a-SiO2 with an areal fluorine density of 4.1×10¹⁴ cm⁻², ligand transfer F* + SiCl(CH3)3 → Cl* + SiF(CH3)3, which hands Cl to a top Si atom (originally bonded to 3 O and 1 F), 1.45 nm² cell; rev-vdW-DF2//r2SCAN+rVV10 (remark: r2SCAN+rVV10 missed its lab check on barriers; one patch of a glass that a learned potential made; the surface is metastable, as it has a lower form); activation barrier (from the adsorbed state): 1.70 eV; transition-state energy (relative to the separated reactants): 1.34 eV; reverse barrier (from the adsorbed products): 1.21 eV; overall barrier (largest rise from any state to a later one, desorption included): 1.70 eV